Computed values

With DFT-r2SCAN, we obtain for RuLa (space group Pnma) a net magnetization of 0.00 μ_B/atom.
Calculations on Mg2Y Laves phase with DFT-r2SCAN yield a ρ(300 K) of 39.9 μΩ cm.
With DFT-r2SCAN, we obtain for wurtzite CdS (space group P63mc) an E_form of -0.81 eV per atom. As measured, it has a formation enthalpy of -161.9 kJ/mol (greenockite, 298.15 K).
Calculations on TaWTe4 (space group Pm) (wavelength: 633, thickness: 10) with DFT-r2SCAN yield a CIELAB chroma C*_ab of 3, an integrated solar absorptance A_sol of an optically flat surface of 62 %, a daylight transmittance at a film thickness of 10 nm of 35 %, a width of the photon-energy interval showing hyperbolic behaviour of 0.13 eV and a ΔR between polarizations at 633 nm of 8 points.
With r2SCAN+rVV10, we obtain for Nb3Te4 (space group P63/m) a current spin polarisation (positive for majority spin) of 0.0 %, a v_F (rms) of 2.19 10⁵ m/s, a smallest principal plasma frequency of 0.50 eV, a ρλ product of 48.8 10⁻¹⁶ Ω m², a best-axis resistivity scaling figure of merit ρ_0 × λ of 17.9 10⁻¹⁶ Ω m² and a resistivity–mean free path product along the least favorable axis of 351.7 10⁻¹⁶ Ω m².
Calculations on CrSeI (space group F-43m) with DFT-r2SCAN yield a density ρ of 5.14 g/cm3, a signed distance to the hull of all other phases (positive above) of 18 meV per atom and a cohesive energy per atom of 3.16 eV per atom.
Calculations on Ti2O7C2 (space group C2/m) with DFT-r2SCAN yield an electronic contribution to the dielectric constant of 4.32.
Calculations on MgCr2O7 (space group R-3) with r2SCAN+rVV10 yield an E_form of -2.05 eV per atom.
Calculations on YLiO2 (space group R-3m) with DFT-r2SCAN yield a net magnetization of 0.00 μ_B/atom.
With DFT-r2SCAN, we obtain for CsTi2P3O10F4 (space group P2/c) an E_form of -2.92 eV per atom.
With isotropic Eliashberg theory in PBEsol, we obtain for Mg2ScY (space group Fm-3m) an isotropic Eliashberg T_c of 0.0 K.
Calculations on CdZnOF2 (space group Cc) with DFT-HSE06 yield a calculated band gap of 2.42 eV.
With DFT-HSE06, we obtain for ordered Ba0.5Sr0.5O (space group R-3m) an E_form of -2.64 eV per atom.
With DFT-HSE06, we obtain for CaCl2 (space group I4/m) an E_form of -2.57 eV per atom. Experimentally, CaCl2 (Pnnm) has a formation enthalpy of -795.8 kJ/mol.
Calculations on Sn2Sb2Te2Se3 (space group P-3m1) with r2SCAN+rVV10 yield an E_form of -0.30 eV per atom.
With DFT-r2SCAN, we obtain for α-SnS a calculated Kane energy at the minimum direct band gap of 2.69 eV and a calculated offset of the absorption edge above E_g of 0.29 eV.
With an independent-particle absorption spectrum (r2SCAN+rVV10, shifted to HSE06's gap), we obtain for SnTa2O6 (space group C2/c) a birefringence Δn at 589 nm of 0.188, a n(589 nm) of 2.43 and a calculated offset of the absorption edge above E_g of 0.11 eV. Experimentally, it has a refractive index of 2.418 (at 589 nm, middle principal value).
Calculations on ErOCl (space group R-3m) (temperature: 300) with Boltzmann equation in r2SCAN+rVV10 yield an average κ_L at 300 K (BTE, r2SCAN) of 13.93 W/mK, a lowest principal lattice thermal conductivity at 300 K from the phonon Boltzmann equation with r2SCAN force constants of 1.71 W/mK and a ratio of the largest to the smallest principal lattice thermal conductivity at 300 K in r2SCAN with van der Waals interactions of 11.7.
With DFT-r2SCAN, we obtain for GaSi2As (space group I-42d) a net magnetization of 0.00 μ_B/atom.
With r2SCAN, of the electrons alone, at long wavelengths, we obtain for CaN3Cl (space group P21/m) a RI of 1.801 and a Δn of 0.361.
Calculations on Li2CsCl3 (space group Pbcn) with r2SCAN+rVV10 yield an E_form of -2.20 eV per atom.
Calculations on NaBe2BO3F2 (space group R-3c) with r2SCAN+rVV10 yield a lowest optical phonon frequency at Γ of 29 cm⁻¹ and a highest optical phonon frequency for q → 0 including the nonanalytic term of 1430 cm⁻¹.
Calculations on zinc-blende BP (space group F-43m) (carriers: holes) with a thermal average over PBEsol's bands (fitted to HSE06's, with spin-orbit coupling) yield a conductivity effective mass of holes from the HSE06 band structure of 0.440 m0.
Calculations on ThMgN2 (space group P3m1) with r2SCAN+rVV10 yield a hole effective mass in the heaviest direction of 0.93 m0, an energy separation to the next band at the valence band maximum of 0.55 eV, a smallest splitting between the lowest and next conduction bands near the conduction band minimum of 1.51 eV, a smallest separation ΔE_min to the next band for near-edge hole states of 0.37 eV, a magnitude of the exchange splitting of the conduction band edge of 0.00 eV and a magnitude of the exchange splitting of the valence band edge of 0.00 eV.
With r2SCAN+rVV10, we obtain for Li3Ca2Cl7 (space group P-1) a volume per atom of 22.6 Å³ per atom.
With anisotropic Eliashberg theory in PBEsol, we obtain for Al7Sc (space group Fm-3m) a superconducting transition temperature from anisotropic Eliashberg theory of 2.7 K.
Calculations on BiSnCs2As (space group C2/m) with DFT-HSE06 yield a calculated band gap of 1.16 eV.
Calculations on BeNaN (space group P4/nmm) (carriers: electrons) with PBEsol, with HSE06's band energies yield a m*_DOS (electrons, HSE06 bands) of 0.56 m0.
Calculations on Ru4TcNb4Y (space group P4/m) with DFT-r2SCAN yield a net magnetization of 0.00 μ_B/atom.
With vdW-DF-cx, we obtain for AuCl (space group I41/amd) a net magnetization of 0.00 μ_B/atom.
Calculations on monoclinic CaGe2O5 with r2SCAN+rVV10 yield a calculated band gap of 3.54 eV.
Calculations on SbSBr (space group Pmmn) with r2SCAN+D4 yield an average electron effective mass of 0.12 m0.